RPBE on rescaled r2SCAN geometries run on Cu (space group Fm-3m), C-C pair (interstitial C), 108-site supercell (remark: not checked against measurements) finished: E_b of the most stable configuration found (E_b > 0 for attraction) = 0.125 eV